Simulation summary

Calculations on the ligand transfer F* + SiCl4 → Cl* + SiFCl3, which hands Cl to the added Zr atom (originally bonded to 6 F; already with 1 Cl in place of as many F) on β-ZrF4(100) with one added ZrF4 unit (periodic surface cell, 1.54 nm² in area) with r²SCAN+rVV10 yield a Cl-Zr separation at the saddle point (bond formed in the reaction) of 2.58 Å, a Si-F separation at the saddle point (bond formed in the reaction) of 1.86 Å, a silicon-chlorine distance in the transition-state geometry, for the bond that breaks of 2.28 Å, a fluorine-zirconium distance in the transition-state geometry, for the bond that breaks of 2.10 Å and a ν_imag of the transition state (lower bound) of 40 cm^-1.